Calculated properties

RPBE//r2SCAN+rVV10 predicts that the etch step F2(g) → F (on its neighbour Si and a further Si) + F (on its neighbour Si), with the surface's Si-Si parted (the first reaction of F2 near the Ge-Si dimer bond of (*Si)2(*SiF)GeF) on Si0.5Ge0.5(100)-(2×1), with one F on each dimer atom (at a site where one Ge atom starts bonded to F at 1.74, Si at 2.40, Si at 2.41, Si at 2.46 Å, 1.22 nm² cell) (remark: r2SCAN+rVV10 missed its lab check on barriers; another bond may react more easily; one random arrangement of the alloy; the saddle may be that of another motion) has an E_a from the adsorbed state of 0.07 eV, an energy of the transition state relative to the isolated reactants of 0.30 eV, a transition-state energy relative to the final state, E_TS − E_FS of 5.51 eV and an overall activation barrier (maximum energy increase from any state to a subsequent one) of 0.30 eV.
rev-vdW-DF2//r2SCAN+rVV10 gives the reaction AlMe2(OiPr) → AlMe2* + OiPr* (AlMe2(OiPr) = isopropoxodimethylaluminium) on bare Cu(111) (0.88 nm² cell) (remark: r2SCAN+rVV10 missed its lab check on barriers) an activation barrier relative to the adsorbed state of 0.82 eV and an apparent barrier (transition state vs. separated reactants) of -0.31 eV.
rev-vdW-DF2//r2SCAN+rVV10 gives the reaction Si3H8(g) + H* → SiH3* + Si2H6(g) (exchange with a surface group; the two bonds swap partners) at a surface Ge atom on Ge(111)-H surface (surface supercell of 1.25 nm²) (remark: not checked against measurements) an E_a from the adsorbed state of 1.93 eV, an apparent activation energy (TS relative to the separated reactants) of 1.62 eV, a reverse barrier from the adsorbed products of 2.23 eV and a maximum uphill energy along the full pathway through desorption, from any state to any later one of 1.93 eV.
RPBE//r2SCAN+rVV10 gives the etch step (*O)SiF3 + HF(g) + H2O(g) → *OH + H2O(g) + SiF4(g) (HF breaking the last Si-O back bond, with H2O as the proton's relay; once the site has reacted with 2 HF) on SiO2(101) (α-cristobalite, 4.9 F/nm²) (in-plane cell area of 1.63 nm²) (remark: r2SCAN+rVV10 missed its lab check on barriers; a higher saddle may lie on the way; the saddle covers only a later part of the step) an E_a (from the adsorbed state) of 1.11 eV, an E(TS) − E(separated reactants) of 0.84 eV and a largest forward energy span between any two states of the reaction profile, including desorption of 1.11 eV.
rev-vdW-DF2//r2SCAN+rVV10 predicts that the reaction NH2* + nPrCOOH → C4H7O2* + NH3 (nPrCOOH = butanoic acid) on a-Si3N4 with 4.3 NH2/nm² and 4.3 NH/nm² (supercell area of 1.16 nm²) (remark: r2SCAN+rVV10 missed its lab check on barriers; its edge-sharing tetrahedra may be unusually reactive; one patch of a glass that a learned potential made; the slab has a lower form) has an activation barrier relative to the adsorbed state of 0.90 eV and an apparent barrier (transition state vs. separated reactants) of -0.13 eV.
rev-vdW-DF2//r2SCAN+rVV10 predicts that the reaction Ru(chd)(CO)3 → Ru(chd)(CO)2* + CO (Ru(chd)(CO)3 = tricarbonyl(1,3-cyclohexadiene)ruthenium) on Cu2O(100) slab with 5.6 bridge-bonded OH per nm² (native Cu oxide model) (supercell area of 1.43 nm²) (remark: r2SCAN+rVV10 missed its lab check on barriers) has an activation barrier relative to the adsorbed state of 1.24 eV and an apparent barrier (transition state vs. separated reactants) of 0.65 eV.
ωB97M-V//r2SCAN+rVV10 gives the reaction Cl* + H* → HCl(g) (recombinative desorption; both atoms leave one Si atom) with both atoms from the first of two neighbouring top atoms that aren't dimerised (SiH-Cl and SiH-H) on otherwise H-covered Si(001)-2×1 under −3.0% in-plane strain (surface supercell of 2.22 nm²) (remark: r2SCAN+rVV10 missed its lab check on barriers) a reaction barrier of 2.89 eV and a reverse barrier from the adsorbed products of 0.65 eV.
optB88-vdW//r2SCAN+rVV10 predicts that the reaction HfCp(NMe2)3 → C11H22HfN3* + H* (by C-H scission; HfCp(NMe2)3 = (cyclopentadienyl)tris(dimethylamido)hafnium) at a full inhibitor layer of CF3COOH (bound by CF3COOH → C2O2F3* + ½ H2; 6.3 per nm²) on clean Ru(0001) (supercell area of 1.57 nm²) (remark: not checked against measurements; from a constrained structure, not a true saddle; the adsorbed precursor is ionized, so this holds only at about one per cell; the inhibitors move aside, over an unknown barrier) has an activation barrier relative to the adsorbed state of 5.53 eV.
r2SCAN on r2SCAN+rVV10 geometries gives the reaction Hf-O + H2O → Hf-OH + H-O of one molecule with one Hf-O bond in amorphous HfO2 (at one 2.48 Å bond picked as typical, with the attacked Hf bonded to 7 O, and the leaving O to 3 Hf at angles of 96° and 138° to the bond) (remark: barely checked against measurements; a learned potential made the glass; other bonds change too; probably about 0.2 eV too low, to judge by coupled cluster on molecules; the search is unsure in glasses with a metal; includes the molecule's move from another atom, where it may react more easily; next to no barrier is left with zero-point energy) an activation energy E_a from the lowest-energy pre-reaction state at the bond of 0.02 eV.
optB88-vdW//r2SCAN+rVV10 predicts that the reaction C5H4N* + H2O → pyridine + OH* at a full inhibitor layer of pyridine (bound by pyridine → C5H4N* + ½ H2; 4.5 per nm²) on bare TiN(100) (1.78 nm² cell) (remark: r2SCAN+rVV10 missed its lab check on layers' densities and losses) has an activation barrier relative to the adsorbed state of 0.26 eV, an apparent barrier (transition state vs. separated reactants) of -0.63 eV, an energy of the adsorbed products relative to the separated reactants of -1.72 eV, a reaction energy to the fully separated products, referenced to the separated reactants of -0.46 eV and an energy of desorption of the volatile product of 1.26 eV.
RPBE//r2SCAN+rVV10 gives the reaction Si(OH)(OtBu)3 → Si(OtBu)3* + OH* (Si(OH)(OtBu)3 = tris(tert-butoxy)(hydroxy)silane) on clean W(110) (supercell area of 1.13 nm²) (remark: r2SCAN+rVV10 missed its lab check on barriers; crowded by its periodic images; the adsorbed molecule has a nearly broken bond; the saddle may be that of another motion) an activation barrier relative to the adsorbed state of 0.05 eV.
r2SCAN+rVV10 predicts that the ligand transfer F* + AlCl(CH3)2 → CH3* + AlFCl(CH3), which hands CH3 to a top Zr atom (originally bonded to 5 F and 3 O) on fluorinated monoclinic ZrO2(-111) surface at a F coverage of 18.0 nm⁻² (cell area 1.33 nm²) (remark: this method missed its lab check on barriers; a higher saddle may lie on the way; a lower path may exist; the barrier may be largely the molecule's release from another site; the starting site has a lower form; the surface is metastable, as it has a lower form) has an E_a from the adsorbed state of 1.28 eV, an energy of the transition state relative to the isolated reactants of -0.17 eV, a reverse barrier from the adsorbed products of 1.01 eV and an effective activation energy E_a,eff (largest uphill climb from any state to a later one, desorption included) of 1.83 eV.
rev-vdW-DF2//r2SCAN+rVV10 gives the etch step *PtO + *O → PtO2(g) (the Pt is an adatom, and takes O from the terrace) on Pt(111) with 3.7×10¹⁴ cm⁻² O adsorbed on the terrace (cell area 1.07 nm²) (remark: not checked against measurements; its electronic state is in doubt; the path was followed in a higher electronic state) an activation energy E_a of 0.61 eV, a reverse barrier from the adsorbed products of 1.03 eV and an effective activation energy E_a,eff (largest uphill climb from any state to a later one, desorption included) of 1.96 eV.